According to a collision-limit estimate on ωB97M(2)//PBE0-D3(BJ), the gas-phase reaction ZrCl3(OSiH3) → ZrCl2(OSiH3) + Cl (remark: not checked against measurements) has a log10 of an upper bound on the high-pressure rate constant in s⁻¹ (200 °C) of -35.7, a log10 of an upper bound on the high-pressure rate constant in s⁻¹ (300 °C) of -26.4 and a log10 of an upper bound on the high-pressure rate constant in s⁻¹ (400 °C) of -19.9. At the r²SCAN level, diffusion of interstitial F in hexagonal molybdenum monocarbide (P-6m2) (F kicks out C and takes its lattice site en route) (remark: not checked against measurements) shows a migration barrier for diffusion in three dimensions (without zero-point energy) of 2.69 eV and a migration barrier for diffusion in three dimensions (with zero-point energy) of 2.65 eV.